Formula	Symmetry	Method	Remark	Heat of formation [eV/atom]
ordered In₀.₅Ga₁.₅O₃	Cm	DFT (PBE)	doubtful: it includes the strain energy of another functional's geometry	-1.64